Computed values

Q: What does PBE+D3(BJ) give for a sheet of 1T-PtSe2 (#164) (2L)?
A: The EA is 4.58 eV.

Task: estimate the rigid-ion Morse (force field) result for the (010) surface plane of Al2GeSiO7 (#8) (t_film = 11.8 Å).
Answer: specific surface energy 2.48 J/m²

Task: estimate the DFT (PBEsol) result for SrCu2S2 (#139).
Answer: V/N 17.1 Å3/atom

Q: What does DFT (PBEsol) give for ilmenite NiTiO3 (#148) (remark: doubtful)?
A: The calculated electronic band gap is 0.70 eV.

Q: What does DFT (r2SCAN) give for a neutral O vacancy (site 1 of 2) in InScO3 (R32) (40-atom cell, from the pure elements) (remark: doubtful: it includes the strain energy of another functional's geometry)?
A: The E_f is 4.58 eV.

Task: estimate the MACE-MPA-0 (machine-learned potential) result for a neutral Se vacancy (VSe) (site 2 of 2) in ordered PbS0.4Se0.6 (#12) (30-atom supercell, referenced to the pure elements).
Answer: E_f 2.00 eV

Q: What does DFT (PBE) give for the (010) surface plane of CuInTe2 (#12) (t_film = 4.1 Å)?
A: The EA is 3.73 eV.

Task: estimate the DFT (PBE) result for the (11-20) surface of HfSiC2 (R3m) (9.9 Å film).
Answer: avg. NN distance rNN 1.942 Å, film thickness measured between the outermost atomic centers 8.647 Å and minimum nearest-neighbour distance 1.822 Å

Q: What does rev-vdW-DF2 give for the (100) surface plane of IrPt (#12) (t_film = 13.5 Å)?
A: The density of states within about 0.2 eV of the Fermi energy is 1.399 states/eV per atom.

Task: estimate the DFT (r2SCAN) result for Al-site Cd (CdAl) in NiAl2 (#164) (Cd doping level: 25%).
Answer: density of states within about 0.4 eV of the Fermi energy 0.449 states/eV per atom

Task: estimate the PBE+D3 result for a sheet of As2Se3 (#166) (1-layer).
Answer: EA 4.67 eV

Task: estimate the DFT (PBE) result for a sheet of Re2CrMoO12.
Answer: net spin moment 0.06 μ_B/atom

Task: estimate the PET-MAD-S 1.6 (machine-learned potential) result for CdHgSSe (#156).
Answer: formation enthalpy -0.50 eV atom⁻¹

Q: What does MACE-MPA-0+D3(BJ) (machine-learned potential) give for the (11-20) surface of rhombohedral LaGaO3 (R-3c) (11.1 Å film)?
A: The specific surface energy is 1.36 J/m².

Q: What does DFT (r2SCAN) give for Sb-site Cd (CdSb) (5-fold site) in SrCu2Sb2 (#67) (1 of 12 replaced)?
A: The substitution energy E_sub is 1.31 eV.

Q: What does DFT (PBEsol) give for a neutral Te vacancy (VTe) (site 1 of 2) in Hg3SeTe2 (#156) (24 atoms per supercell)?
A: The mean outward NN displacement Δr around the defect is -0.486 Å and the maximum host-atom displacement is 1.132 Å.

Q: What does DFT (PBEsol) give for the (11-20) surface plane of GeSiCSn (#160) (t_film = 7.5 Å)?
A: The EA is 4.31 eV.

Task: estimate the r²SCAN+rVV10 result for the (0001) surface plane of In2S3 (#167) (t_film = 11.9 Å).
Answer: E_vac − E_VBM 7.12 eV

Task: estimate the PBE+D3(BJ) result for Cd5S3SeTe (R3m).
Answer: calculated electronic band gap 0.00 eV

Q: What does DFT (PBEsol) give for the (110) surface plane of half-Heusler YPtSb (t_film = 4.6 Å)?
A: The specific surface energy is 1.24 J/m².

Q: What does DFT (PBE) give for Si-site Sb (SbSi) (site 3 of 4) in GeSi2N4 (#6) (Sb doping level: 25%)?
A: The a-axis length is 8.465 Å, the b is 3.057 Å, the c is 7.848 Å, the average bond length at the dopant site (4 nearest neighbors) is 2.087 Å and the volume change per atom is 7.979 %.

Task: estimate the HSEsol result for the (001) surface plane of β-SnF2 (t_film = 16.3 Å).
Answer: E_vac − E_VBM 6.32 eV

Q: What does HSE03 give for GeSi2O6 (#5)?
A: The calculated largest Eg near the Fermi energy is 6.198 eV and the calculated HOMO-LUMO gap is 6.198 eV.

Q: What does DFT (PBEsol) give for the (0001) surface plane of Cu2ZrP2 (#164) (t_film = 12.2 Å)?
A: The avg. NN distance rNN is 2.318 Å, the film thickness measured between the outermost atomic centers is 9.793 Å and the minimum nearest-neighbour distance is 2.191 Å.